{"formula": "Sc2Fe3Ir", "sg": "R-3m", "case": "spins 120° order", "xc": "DFT (LDA)", "net moment [μB per atom]": 0.00}
{"formula": "monoclinic RuV₁₀", "sg": "C2/m, No. 12", "case": "ε_biax = +2% in the (001) plane", "xc": "DFT-r2SCAN", "density of states within about 0.4 eV of the Fermi level [states/eV per atom]": 1.231, "energy relative to the unstrained cell [meV/atom]": 4.599, "mean in-plane stress, positive in tension [GPa]": 2.841}